Simulation summary

Task: estimate the DFT-HSE06 result for Ga substituting for Pt (next to 3 Cu and 9 Pt) in Pt6Pd2Cu [P-6m2] (16.7% Ga).
Answer: mean density of states in a window of roughly ±0.4 eV centred on EF 0.688 states/eV per atom

Task: estimate the DFT-PBEsol result for a neutral iridium vacancy (VIr) in IrPt3 [Pm-3m] (32-atom cell).
Answer: mean density of states in a window of roughly ±0.4 eV centred on EF 1.462 states/eV per atom

Task: estimate the DFT-PBEsol result for a neutral cobalt vacancy (VCo) (next to 11 Co and 1 Pt) in Co8Pt [I4/mmm] (27-atom cell).
Answer: mean density of states in a window of roughly ±0.4 eV centred on EF 1.121 states/eV per atom, spin polarization around the Fermi energy -59.22 %, cell spin magnetic moment 39.95 μ_B and highest spin magnetic moment among all atomic sites 1.811 μ_B

Q: What does DFT-r2SCAN give for a neutral Sb-on-Os antisite in BaOs4Sb12 [Im-3] (34-atom cell)?
A: The mean density of states in a window of roughly ±0.4 eV centred on EF is 0.245 states/eV per atom.

Q: What does DFT-HSE06 give for BaPdGeSi2 [I4mm]?
A: The mean density of states in a window of roughly ±0.4 eV centred on EF is 0.305 states/eV per atom.

Q: What does DFT-HSE06 give for a neutral palladium vacancy (VPd) (site 3 of 4) in HfPd9Sn2 [P4/mmm] (24-atom cell)?
A: The mean density of states in a window of roughly ±0.4 eV centred on EF is 0.197 states/eV per atom.

Q: What does DFT-r2SCAN give for a neutral carbon interstitial defect (C_i) in MgCu9In2 [C2/m] (36-atom cell)?
A: The mean density of states in a window of roughly ±0.4 eV centred on EF is 0.326 states/eV per atom.

Q: What does DFT (LDA) give for CaMnNiP2 [I-4m2]?
A: The mean density of states in a window of roughly ±0.4 eV centred on EF is 0.664 states/eV per atom.

Task: estimate the DFT-r2SCAN result for a substitutional lead impurity at the aluminum site (PbAl) in Pd3Ag2Al [C2/m] (1 in 6).
Answer: mean density of states in a window of roughly ±0.4 eV centred on EF 0.268 states/eV per atom

Q: What does DFT-r2SCAN give for Sn6Si5C [Cm]?
A: The mean density of states in a window of roughly ±0.4 eV centred on EF is 0.108 states/eV per atom.

Task: estimate the DFT (LDA) result for a substitutional tellurium impurity at the sulfur site (TeS) (site 2 of 3) in Ta2PdS6 [C2/m] (1 in 18).
Answer: mean density of states in a window of roughly ±0.4 eV centred on EF 0.168 states/eV per atom

Q: What does HISS give for Zr4PtAg [P4/mmm]?
A: The mean density of states in a window of roughly ±0.4 eV centred on EF is 0.448 states/eV per atom.